Compound & Symmetry & Theory & Result \\
\hline
intermetallic Mg₂HfPd₃ & Cmmm, orthorhombic & r2SCAN meta-GGA & color coordinate L* 83; color coordinate a* -1; CIELAB yellow-blue coordinate b* 10; CIELAB chroma C* 11 \\
Sr2RhGa7 & P-4m2 & r2SCAN meta-GGA & mean Bader atomic volume of strontium 18.8 Å^3; mean Bader atomic volume of rhodium 23.2 Å^3; mean Bader atomic volume of gallium 20.2 Å^3 \\
thallium magnesium indium chloride (TlMg₂In₂Cl₇) & C2/m, monoclinic & r²SCAN+rVV10 & conduction-band effective mass 0.58 m_e \\
La2RuCu3Sn4 & P-4m2 & r2SCAN meta-GGA & calculated electronic band gap 0.00 eV \\
barium lanthanum magnesium oxide (BaLa₂MgO₅) & Immm, orthorhombic & r²SCAN shifted to the HSE06 gap & static refractive index n(0) 1.99; electronic contribution to the dielectric constant 3.96; index of refraction n for 589 nm light 2.03; birefringence Δn at long wavelengths 0.020; birefringence at 589 nm 0.021; Abbe number Vd 35 \\
barium tin fluoride (Ba₄SnF₁₀) & I4/m, tetragonal & r2SCAN meta-GGA & calculated minimum direct band gap with spin-orbit coupling 5.15 eV \\
cobalt aluminum boride (Co₂AlB₂) & P4/mbm, tetragonal & r2SCAN meta-GGA & ħω_p (intraband, unscreened) 3.09 eV; lowest bulk plasmon energy 23.75 eV; −ε1/ε2 at 633 nm 0.00; solar absorptance of an opaque sample 49 %; visible light transmittance of a 10 nm film 43 %; average interband dielectric loss factor ε″ over the 800–2500 nm band 34 \\
calcium hydroxide bromide & C2/m, monoclinic & r²SCAN+rVV10 shifted to the HSE06 gap & static refractive index n(0) 1.74; electronic contribution to the dielectric constant 3.03; index of refraction n for 589 nm light 1.77; birefringence Δn at long wavelengths 0.018; birefringence at 589 nm 0.020; Abbe number Vd 41 \\
intermetallic HoCr₄Al₈ & I4/mmm, tetragonal & r2SCAN meta-GGA & bulk elastic modulus 98 GPa \\
Cs4AsF & C2/c & r²SCAN+rVV10 & conduction-band density-of-states effective mass 0.22 m_e; effective density of states at the conduction band edge at room temperature 2.6e+18 per cm³; energy separation between the two lowest conduction bands 1.10 eV; hole mass 3.4 m_e; mdh* 4.2 m_e; valence-band effective DOS at room temperature 2.2e+20 per cm³ \\
intermetallic Y₃ThRu₄ & R-3m, rhombohedral & r2SCAN meta-GGA & NN Th–Ru separation 2.86 Å; NN Y–Ru separation 2.92 Å \\
WTeO₆ & P2₁/c, monoclinic & r2SCAN meta-GGA & E_hull 25 meV/atom; cohesive energy (E_coh) 5.01 eV per atom; density 6.86 g/cm^3; formation energy with SOC -1.580 eV per atom \\